DFT results

CsTh₂I₅ (Pbcm, No. 57)
functional: r2SCAN+rVV10
volume per atom: 40.5 Å3/atom

TiTa₄C₅ (R3̄m, No. 166)
functional: r2SCAN
volume per atom: 10.9 Å3/atom